Calculated properties

Task: estimate the ωB97M-V/SMD//B3LYP-D4 result for attack by H3PO4(aq) on the SiON model cluster Si(NHSiH3)(OSiH3)(OH)-NHSiH3 with rupture of the Si–N bond (extra explicit waters: 3, etchant: 1 M, mechanism: associative) (remark: this method missed its lab check; ωB97M-V's Si-N barriers are far below those from measured etch rates).
Answer: electronic part (gas phase) of the Gibbs activation barrier at 25 °C -128.6 kJ/mol, continuum solvation term of the activation Gibbs energy ΔG‡ at 25 °C 84.8 kJ/mol, zero-point vibrational energy (ZPVE) contribution to the Gibbs energy of activation at 25 °C 21.4 kJ/mol, thermal enthalpy component of the free energy barrier at 25 °C -7.2 kJ/mol and entropic contribution (−TΔS‡) to the Gibbs free energy of activation at 25 °C 74.6 kJ/mol